r2SCAN+rVV10 run on adsorbate-free α-Al2O3(1-102), etch step *AlBr + HBr(g) → *AlBr-Br + H (on 1 O), where Br is shared with Al (HBr splitting its H-Br bond; once the site has reacted with 1 HBr), periodic slab with a lateral area of 1.22 nm² (remark: not checked against measurements) finished: binding energy of the reactant to the surface (negative if bound) = -0.68 eV, energy change on forming the product from the separated reactants = -0.59 eV